crystal  system  theory  remark  quadrupole coupling C_Q of ⁶⁷Zn [MHz]
amorphous Ga-Zn-O with Ga:Zn = 1:5  Zn atom (bonded to 4 O; 2.83 Å from the defect) at an O vacancy (charge 0; the missing O was bonded to 1 Ga and 2 Zn; nearest metals Ga at 1.6 Å, Zn at 1.7 Å, Zn at 2.4 Å, Zn at 2.8 Å and Zn at 2.8 Å)  HSE06 on r2SCAN geometries  such values missed their lab check; a learned potential made the glass  17.5
amorphous In-Zn-O with In:Zn = 2:1  Zn atom (bonded to 4 O; 2.18 Å from the defect) at interstitial H (charge -1; as a hydroxyl; nearest metals Zn at 2.2 Å, In at 2.6 Å, Zn at 2.9 Å, In at 3.1 Å and In at 3.1 Å)  LAK on r2SCAN geometries  such values missed their lab check; a learned potential made the glass; the structure isn't a minimum in HSE06; it may ionize in a larger cell; metals trap two of the electrons, and in HSE06 such forms are almost never as stable as charge +1; includes a lasting rearrangement of the glass  31.6
amorphous In-Zn-O with In:Zn = 1:1  Zn atom (bonded to 4 O; to 5 O without the defect; 3.23 Å from the defect) at an O vacancy holding one H (charge +1; as H on metal; the missing O was bonded to 3 In and 1 Zn; nearest metals In at 2.0 Å, In at 2.3 Å, In at 2.5 Å, Zn at 2.6 Å and Zn at 2.6 Å)  LAK on r2SCAN geometries  such values missed their lab check; a learned potential made the glass  -21.4
amorphous In-Zn oxide (In:Zn = 1:3)  Zn atom (bonded to 5 O; 3.68 Å from the defect) at interstitial H (charge -1; as H on metal; nearest metals Zn at 1.6 Å, Zn at 1.8 Å, In at 2.2 Å, Zn at 2.6 Å and Zn at 3.4 Å)  HSE06 on r2SCAN geometries  such values missed their lab check; a learned potential made the glass; usually not the lowest form at this charge; includes a lasting rearrangement of the glass  -16.3
amorphous Ga-Zn-O with Ga:Zn = 1:2  Zn atom (bonded to 4 O at 1.90 to 2.21 Å), defect-free, quenched sample 2  LAK on r2SCAN geometries  such values missed their lab check; a learned potential made the glass  27.1
a-InGaZnO (In:Ga:Zn = 1:1:2)  Zn atom (bonded to 4 O; 3.63 Å from the defect) at interstitial H (charge -1; as a hydroxyl; nearest metals Zn at 2.3 Å, Zn at 2.4 Å, In at 2.5 Å, Ga at 2.6 Å and Ga at 2.8 Å)  HSE06 on r2SCAN geometries  such values missed their lab check; a learned potential made the glass; it may ionize in a larger cell; metals trap two of the electrons, and in HSE06 such forms are almost never as stable as charge +1; the sign means little, as η is near 1  -36.7
a-InGaZnO (In:Ga:Zn = 3:1:2)  Zn atom (bonded to 4 O; 2.35 Å from the defect) at interstitial H (charge +1; as a hydroxyl; nearest metals Zn at 2.3 Å, Zn at 2.3 Å, Zn at 2.5 Å, In at 2.6 Å and In at 2.7 Å)  LAK on r2SCAN geometries  such values missed their lab check; a learned potential made the glass; the sign means little, as η is near 1  -23.6
amorphous InGaZnO4  Zn atom (bonded to 4 O; 2.63 Å from the defect) at interstitial H (charge -1; as a hydroxyl; nearest metals In at 2.6 Å, Zn at 2.6 Å, Ga at 2.7 Å, In at 2.7 Å and In at 2.7 Å)  HSE06 on r2SCAN geometries  such values missed their lab check; a learned potential made the glass; metals trap two of the electrons, and in HSE06 such forms are almost never as stable as charge +1  -10.6
amorphous In-Zn oxide (In:Zn = 1:2)  Zn atom (bonded to 4 O; 3.30 Å from the defect) at interstitial H (charge -1; as a hydroxyl; nearest metals Zn at 2.5 Å, Zn at 2.5 Å, In at 2.5 Å, Zn at 2.6 Å and Zn at 2.8 Å)  LAK on r2SCAN geometries  such values missed their lab check; a learned potential made the glass; metals trap two of the electrons, and in HSE06 such forms are almost never as stable as charge +1  -7.6
a-InGaZnO (In:Ga:Zn = 5:1:6)  Zn atom (bonded to 4 O; 3.58 Å from the defect) at an O vacancy holding one H (charge +1; as H on metal; the missing O was bonded to 1 In, 1 Ga and 1 Zn; nearest metals Ga at 1.8 Å, Zn at 2.0 Å, In at 2.5 Å, Zn at 3.3 Å and In at 3.8 Å)  HSE06 on r2SCAN geometries  such values missed their lab check; a learned potential made the glass  16.4
a-InGaZnO (In:Ga:Zn = 2:1:1)  Zn atom (bonded to 4 O at 1.86 to 2.09 Å), defect-free, quenched sample 6  r2SCAN with semicore states  such values missed their lab check; a learned potential made the glass  -37.6
amorphous In-Ga-Zn oxide (In:Ga:Zn = 2:2:1)  Zn atom (bonded to 4 O at 1.82 to 2.24 Å), defect-free, quenched sample 8  LAK on r2SCAN geometries  such values missed their lab check; a learned potential made the glass  -45.0